a single H adatom on Mo(211) by PBEsol (remark: the same calculation in r2SCAN+rVV10 missed its lab check on barriers) => hopping barrier along the easiest diffusion direction 0.326 eV, ΔE_hop, second easiest direction 0.400 eV
single W adatom on Cu(100) covered by one pseudomorphic Pd layer by PBEsol (remark: not checked against measurements; the adatom is metastable, as it's lower once it enters or rearranges the surface; the adatom is partly embedded, or the surface buckles under it; probably depends on the cell's size; the added element's arrangement is assumed) => hopping barrier along the easiest diffusion direction 0.465 eV, surface exchange barrier 0.611 eV
adsorbed Pd monomer on ML 1T-SnS2 by PBEsol (remark: the same calculation in r2SCAN+rVV10 missed its lab check on barriers) => hopping barrier along the easiest diffusion direction 0.927 eV
isolated In adatom on the bare NiAl(110) surface by RPBE (remark: the same calculation in r2SCAN+rVV10 missed its lab check on barriers) => hopping barrier along the easiest diffusion direction 0.010 eV, ΔE_hop, second easiest direction 0.266 eV
adsorbed Pd monomer on fully H-capped Si(111) (one H per topmost Si) by r2SCAN+rVV10 (remark: this method missed its lab check on barriers; the adatom is metastable, as it's lower once it enters or rearranges the surface; it lies within the top layers, so is no ordinary adatom; the saddle lies beneath the surface) => hopping barrier along the easiest diffusion direction 0.171 eV
a single Cr adatom on bare RuAl(110) by r2SCAN+rVV10 (remark: this method missed its lab check on barriers; the program warned about an electronic state; the slab's magnetism may be an artefact) => hopping barrier along the easiest diffusion direction 0.613 eV
isolated Pb adatom on the bare TaC(100) surface by rev-vdW-DF2 (remark: the same calculation in r2SCAN+rVV10 missed its lab check on barriers) => hopping barrier along the easiest diffusion direction 0.472 eV
a single Fe adatom on Rh(100) by PBEsol (remark: the same calculation in r2SCAN+rVV10 missed its lab check on barriers) => hopping barrier along the easiest diffusion direction 0.909 eV, surface exchange barrier 1.363 eV